Simulation summary

With r²SCAN+U, we obtain for MnInTaO6 in #102 a V/N of 11.2 Å³ per atom.
Calculations on Y3Au7Ge4 in #12 with r2SCAN yield a mean interband ε″ (800–2500 nm) of 34.
Calculations on Ba2PdAuBi2 in #187 with r²SCAN+rVV10 yield a σ_abs/V for a small spherical nanoparticle in water at λ = 400–700 nm of 19 μm²/μm³ and a σ_abs/V for a small spherical nanoparticle in water at λ = 700–1350 nm of 5.3 μm²/μm³.
With r2SCAN, we obtain for CoPtAl2 in #123 a N(EF) including spin-orbit coupling of 0.28 per eV per atom and a cohesive energy with SOC of 5.01 eV/atom.
With r²SCAN+rVV10, we obtain for C10H9NO6 in #2 a Vzz at the N nucleus of -2.28 ×10²¹ V/m², an EFG asymmetry (N) of 0.12, a N NQCC (absolute value) of 1.13 MHz and a highest ν_NQR(N) of 0.878 MHz.
Calculations on C25H20N2O8 in #1 with r²SCAN+rVV10 shifted to the HSE06 gap yield a zero-frequency electronic refractive index of 1.79, an ε∞ of 3.19, a real refractive index (589 nm) of 1.85, a Δn (long-wavelength limit) of 0.351, a birefringence Δn at 589 nm of 0.420 and a photon energy at which the direct absorption coefficient reaches 1 μm⁻¹ of 3.06 eV.
With r2SCAN, we obtain for AgAu4Al in Cmmm an ε′(633 nm) of -16 and an imaginary relative permittivity (2nk) at 633 nm of 9.2.
With r²SCAN+U, we obtain for FeSc2PuO8 in #65 a V/N of 12.1 Å³ per atom.
With r2SCAN, we obtain for Ba2AgGeSi2 in Fmmm a Si–Si nearest-neighbor distance of 2.38 Å, a nearest-neighbour Ge–Si distance of 2.45 Å, a nearest-neighbour Ag–Si distance of 2.55 Å, a nearest-neighbour Ba–Ge distance of 3.44 Å and a nearest-neighbour Ba–Ag distance of 3.51 Å.
Calculations on Ti4SnC2Te in P-6m2 with r2SCAN yield an unscreened free-carrier plasma energy ħω_p of 3.62 eV, a minimum unscreened ħω_p over polarizations of 2.05 eV, a lowest plasmon frequency of 16.78 eV, a solar absorptance αs (opaque) of 46 %, a visible light transmittance of a 10 nm film of 29 % and a spectral width of the indefinite-permittivity range of 0.00 eV.
With r2SCAN, we obtain for La2MgPd3As4 in #115 a product of resistivity and electron mean free path along the least favourable axis of 47.8 ×10⁻¹⁶ Ω m².
With r2SCAN, we obtain for Ti5IrZn4 in P4/mmm a Ti 3d PDOS at EF (states/eV/Ti atom) of 0.87, an Ir 5d PDOS at EF (states/eV/Ir atom) of 0.79 and a Zn 3d PDOS at EF (states/eV/Zn atom) of 0.012.
Calculations on NaLi2VBr6 in #146 with r²SCAN+U+rVV10 yield an ab-plane hole mass of 3.3 m_0 and a m*h,∥c of 7.8 m_0.
With r2SCAN, we obtain for Ho4PdGa12 in #229 a V/N of 18.3 Å³ per atom.
Calculations on BaHfSb2 in #166 with r²SCAN+rVV10 yield an average Ba Bader charge of 1.24 e, an average Hf Bader charge of 1.63 e and an average Sb Bader charge of -1.43 e.
Calculations on C10H8Br2Fe in #4 with r²SCAN+rVV10 yield a rigidity modulus of 6.6 GPa, an elastic modulus (E) of 16.7 GPa, a negative ratio of transverse to axial strain of 0.26, a crystal density of 2.42 g cm⁻³, a bulk modulus −V(∂P/∂V) of 11.6 GPa and a universal anisotropic index of 1.6.
Calculations on CaMg5Sn6 in #12 with r2SCAN yield a V/N of 25.1 Å³ per atom.
With r2SCAN, we obtain for VNiGa in I4mm a nearest-neighbour Ni–Ga distance of 2.48 Å and a nearest-neighbour V–Ni distance of 2.56 Å.
With r²SCAN+rVV10, we obtain for Se2O3F2 in #2 a nearest-neighbour Se–O distance of 1.61 Å and a nearest-neighbour Se–F distance of 1.78 Å.
Calculations on Ti4TaRh3 in #123 with r2SCAN yield an absorptive part of the interband relative permittivity at 3 eV of 18 and an absorptive part of the interband relative permittivity at 5 eV of 11.
Calculations on Sc4IrZn3 in #123 with r2SCAN yield a N(EF) including spin-orbit coupling of 0.66 per eV per atom and a cohesive energy with SOC of 3.94 eV/atom.
Calculations on TlBe2VF8 in R-3 with r²SCAN+U yield a μ0M of 0.14 T.
Calculations on ScIrSi in #189 with r2SCAN yield a V/N of 15.7 Å³ per atom.
With r²SCAN shifted to the HSE06 gap, we obtain for PdF2 in #14 a photon energy at which the direct absorption coefficient reaches 1 μm⁻¹ of 2.92 eV, a calculated E_onset − Eg of 0.07 eV, a photon energy at which the direct absorption coefficient reaches 10 μm⁻¹ of 3.09 eV, an α_direct at λ = 589 nm of 0.00 per μm and an ideal solar cell efficiency η (thickness L = 0.5 μm, direct absorption) of 5.4 %.
Calculations on Co2RhTe6 in C2/m with r2SCAN yield a ħω_p of 2.21 eV, a vF,rms of 4.16 ×10⁵ m/s, a bulk resistivity × electron mean free path of 46.6 ×10⁻¹⁶ Ω m², a smallest principal plasma frequency of 1.04 eV, a maximum Drude plasma frequency of 2.81 eV and a resistivity–mean free path product along the best axis of 31.8 ×10⁻¹⁶ Ω m².
Calculations on BaRh2Cu in #166 with r2SCAN yield an absorptive part of the interband relative permittivity at 3 eV of 9.7 and an absorptive part of the interband relative permittivity at 5 eV of 4.4.
Calculations on Li4MnH6 in #229 with r2SCAN yield a Mn 3d PDOS per atom integrated over occupied states of 6.2, an occupied Mn 3d band centre relative to the VBM of -1.39 eV, a H 1s PDOS per atom integrated over occupied states of 1.4 and an occupied H 1s band centre relative to the VBM of -4.12 eV.
With r2SCAN, we obtain for La2YNi2B2N3 in I4/mmm (remark: metallic, and in good metals electrons carry most of the heat) a B/G of 2.25, a speed of sound (longitudinal) of 6.09 km/s, a speed of sound (transverse waves) of 3.22 km/s, a mean acoustic wave velocity of 3.60 km/s, a Debye temperature θD of 452 K and a κL,min of 1.2 W/mK.
Calculations on Pt4Sb in Imma with r2SCAN yield a V/N of 16.8 Å³ per atom.
With r2SCAN, we obtain for Sc2IrGa in #123 a reflectance (λ = 450 nm) of 47 %, a reflectance (λ = 550 nm) of 53 %, a reflectance (λ = 633 nm) of 56 % and a reflectance (λ = 650 nm) of 57 %.
Calculations on GeB3 in #74 with r2SCAN yield a m*h,∥c of 0.58 m_0, an effective mass of holes in the a direction of 1.2 m_0 and a mh* along b of 1.6 m_0.
With r²SCAN+rVV10, we obtain for C12H8Cl2CuN4 in #14 an effective mass of holes in the a direction of 3.2 m_0 and a mh* along b of 45 m_0.